Simulation summary

Within r2SCAN, Ba7 F34 Fe7 (C2/m) (remark: the magnetic order is undecided) is found to have a highest magnetic moment on any atom of 3.98 Bohr magnetons, a magnetic polarization J of 0.07 T and a magnetic energy difference ΔE = E_other − E_FM (lowest-energy other order) of -23 meV per magnetic atom.

Within r2SCAN with the RPA's correction, a neutral O vacancy in orthorhombic CaTiO3 (Pnma) is found to have a RPA-corrected oxygen vacancy formation energy of 5.84 eV.

In experiments on BaHf0.5Ti0.5O3 (alloy, amorphous), the optical gap is 4.6 eV (film, direct allowed transition fit, spectroscopic ellipsometry). Ba2 Hf1 O6 Ti1 (P4mm) was studied in HSE06, where its calculated lowest direct bandgap equals 4.09 eV and its calculated band gap with SOC equals 4.05 eV.

the Rb2 S4 Sn1 Zn1(301) surface (I4̄) was studied in r2SCAN, where its surface energy per unit area equals 0.35 J m⁻².

As1 Sn2 Te4 (C2/m) was studied in r2SCAN+rVV10, where its mean atomic volume equals 31.1 Å³ per atom.

Within r2SCAN, Bi1 Ni1 Pr1 (F4̄3m) is found to have a shear modulus G of 45 GPa and a modulus of elasticity of 114 GPa.

A Sb substitutional on Ge in Ga2 Ge1 S1 (I4̄2d) was studied in a hydrogen-like model (on r2SCAN's band mass) (remark: a hydrogen-like estimate), where its HSE06 donor charge transition level below the conduction band minimum equals 0.01 eV and its HSE06 energy separation between the deepest defect level and the nearest band edge equals 0.01 eV.

Within r2SCAN, B6 Ba2 Mn1 O12 (R3̄) is found to have a density of 3.95 g/cm^3, a ΔE vs. competing phases of 0 meV atom⁻¹ and a crystal binding energy relative to isolated atoms of 6.50 eV/atom.

Within r2SCAN, MgBeSi2N4 (I-4) is found to have a mean atomic volume of 9.4 Å³ per atom.

Mg1 Te4 Zn3 (P4̄3m) was studied in r2SCAN+rVV10, where its mean atomic volume equals 29.5 Å³ per atom.

Ga1 Ni2 S3 (Cc) was studied in r2SCAN, where its mean atomic volume equals 17.7 Å³ per atom.

Within r2SCAN+rVV10, the In1 Si1 Te3(101̄3) surface (P3̄1m) is found to have a surface energy per unit area of 0.24 J m⁻².